Simulation summary

Formula; Symmetry; System; Method; Remark; Result
hexagonal lanthanum sesquioxide; P-3m1, trigonal; complex formed by an Al-for-La substitution and an O vacancy, charge -2, spin 1, on the O site with 4 La at a mean 2.39 Å, about C1 symmetry, nucleus: La with 6 O at 2.38 to 2.84 Å, with the most spin; r2SCAN on HSE06 geometries; "hardly checked against measurements for such a metal; the ground state is unsure; probably depends on the cell's size; the orbital term is left out, and may be large; the isotropic part lacks core polarization"; "isotropic hyperfine constant a_iso of ¹³⁹La 47.7 MHz; anisotropic ¹³⁹La hyperfine coupling constant b (A∥ = a + 2b) 6.83 MHz"
cubic Cu (copper); Fm-3m, cubic; substitutional Zn-Cl pair (both on Cu sites), 108-site supercell, pair separation 4.39 Å, lattice-site separation 4.37 Å, 2 common host neighbors; DFT-r2SCAN; -; "change in total relaxation volume on association of the two defects -0.1 Å^3; largest shift in position of any host atom 0.09 Å; Bader charge on Zn 0.28 e; minimum Zn-Cu distance 2.51 Å; off-centre shift of zinc relative to its lattice site 0.01 Å; Bader charge on Cl -0.61 e"
amorphous Ga-Zn-O with Ga:Zn = 1:1; -; "O atom (bonded to 3 Ga; 3.76 Å from the defect) at an O vacancy holding one H (charge +1; as H on metal; the missing O was bonded to 1 Ga and 2 Zn; nearest metals Zn at 2.0 Å, Ga at 2.1 Å, Zn at 2.3 Å, Ga at 2.9 Å and Ga at 3.2 Å)"; DFT-r2SCAN; "such values missed their lab check; a learned potential made the glass; the sign means little, as η is near 1"; "¹⁷O C_Q -4.16 MHz; asymmetry parameter η of the electric field gradient tensor 0.90"
the reaction CH3CH(CH3)OH* → CH3CH(CH2)OH* + H* on Rh(111) precovered with 2.5 Me-amd per nm²; -; 1.57 nm² cell, Me-amd: N,N'-dimethylacetamidinate; harmonic transition-state theory on r2SCAN+rVV10//rev-vdW-DF2; "the same calculation in rev-vdW-DF2 missed its lab check on clean surfaces' barriers; the slab's lower magnetic state isn't used; may be too fast, as any rise to the separated fragments isn't counted"; "log10(kf/s⁻¹) at 200 °C 6.1; log10(kf/s⁻¹) at 300 °C 7.1; log10(kf/s⁻¹) at 400 °C 7.8"
solid Cr(py)(CO)3; -; molecular crystal, space group P21/c, 4 formula units per primitive cell; rev-vdW-DF2; -; "density ρ 1.772 g/cc; unique-axis cell parameter 7.548 Å; lowest optical phonon frequency ω_opt(Γ) 40 cm-1"
bare (110) surface of rutile TiO2; -; "surface O atom (bonded to H and 2 Ti; donating an H bond to S; level with the adsorbate-free surface's top heavy atom) beside the adsorbed product of the step H2S → SH* + H* (H2S dissociates at a bond to H), adsorbate coverage of 0.87 per nm²"; r2SCAN ΔSCF on r2SCAN+rVV10 geometries; "its lab check passed, but had no case like this; the product may have lower forms"; "EB(O 1s) (adsorbate-free surface E_vac = 0, calibrated to one experimental line) 536.90 eV; O 1s relative binding energy (substrate line set to zero) 0.84 eV; initial-state part of BE(O 1s) − BE(substrate O 1s) -0.15 eV; relaxation contribution to the O 1s chemical shift with respect to the substrate peak 0.99 eV"
clean (110) surface of NiAl; -; recoil ejection of Ni from the surface, outward kick perpendicular to the surface on the Ni atom (4 Ni-Ni plus 6 Ni-Al surface bonds, 0.17 Å below the top atom), 0.92 nm² supercell at 0 K, one trajectory after 6.227 eV recoil; r2SCAN molecular dynamics; -; "change in potential energy ΔU at t = 129.4 fs 5.57 eV; change in potential energy ΔU at t = 180.05 fs 5.76 eV"
OH adsorbed on the Al-terminated Ni2Al3(10-11) surface; -; -; RPBE//rev-vdW-DF2; the same calculation in rev-vdW-DF2 missed its lab check; E_f (vs. H2O(g), H2(g)) -1.53 eV
low-density a-InGaZnO4 (ρ = 5.24 g/cm³); -; O atom (of those within 4 Å) whose 1s level changes most at an O vacancy (charge +2); LAK on r2SCAN geometries; "such values missed their lab check; a learned potential made the glass; some sites aren't minima in HSE06; most sites include a lasting rearrangement of the glass"; "¹⁷O C_Q magnitude (mean of 35 sites) 4.20 MHz; smallest absolute ¹⁷O NQCC (C_Q) of 35 oxygen sites 1.81 MHz; greatest magnitude of C_Q = e²qQ/h for ¹⁷O among 35 sites 6.61 MHz; SD (1σ) of abs(C_Q) for ¹⁷O over 35 sites 1.36 MHz; absolute value of C_Q(¹⁷O), averaged over the 3 sites with 2 In + 1 Ga coordination 4.73 MHz"
hexagonal boron nitride; -; complex formed by an Al-for-B substitution and an Al-for-B substitution, at the measured lattice, charge +1, spin 1/2, about C2 symmetry, nucleus: N with 1 B at 1.41 Å and 2 Al at 1.80 Å, with the most spin; DD-PBE0 on HSE06 geometries; -; "isotropic hyperfine parameter A_iso of ¹⁴N 21.6 MHz; ¹⁴N anisotropic hyperfine constant b (A∥ = a + 2b) 35.5 MHz; quadrupolar coupling constant CQ for nitrogen-14 4.43 MHz; atomic spin population (Voronoi partitioning) 0.702 electrons"
alpha-aluminum(III) oxide; R-3c, rhombohedral; complex formed by a C-for-Al substitution and a Ga-for-Al substitution, charge +2, spin 1/2, about C1 symmetry, nucleus: O with 3 Al at 1.86 to 2.02 Å, with the most spin; PBEsol on HSE06 geometries; -; "isotropic hyperfine parameter a for ¹⁷O -23.9 MHz; ¹⁷O dipolar hyperfine coupling T (A∥ = a_iso + 2T) -83.5 MHz; ¹⁷O CQ -7.61 MHz; atomic spin population (Voronoi partitioning) 0.540 electrons"
Ta at the coherent twin boundary of a Σ3 (111)[1-10] symmetric tilt bicrystal of fcc Ir; -; solute in place of Ir, solute density per area 1.3 nm⁻²; PBEsol with spin–orbit coupling + Landauer transport; "the same calculation in r2SCAN missed its lab check on pure metals' clean boundaries; may not be converged"; "RA_doped − RA_clean 0.081 fΩ m²; specific resistance 0.218 fΩ m²; average probability of electron reflection 28.4 %; Landauer conductance per unit cross-sectional area 1.299 ×10¹⁵ S/m²"